Computed values

At the r²SCAN level, intermetallic MoRu5 (space group Cm) shows a Drude plasma energy ħΩ_p of 6.46 eV, a root-mean-square Fermi velocity of 5.22 ×10⁵ m/s, a product of resistivity and mean free path of 6.56 ×10⁻¹⁶ Ω m², a minimum plasma frequency of 5.39 eV, a maximum plasma frequency of 6.93 eV and a resistivity × MFP along the best axis of 5.48 ×10⁻¹⁶ Ω m².
According to r²SCAN, Zr3ZnAl3 (space group C2/m) has a Drude plasma energy ħΩ_p of 4.17 eV, a root-mean-square Fermi velocity of 4.86 ×10⁵ m/s, a product of resistivity and mean free path of 14.1 ×10⁻¹⁶ Ω m², a minimum plasma frequency of 2.43 eV, a maximum plasma frequency of 5.92 eV and a resistivity × MFP along the best axis of 7.19 ×10⁻¹⁶ Ω m².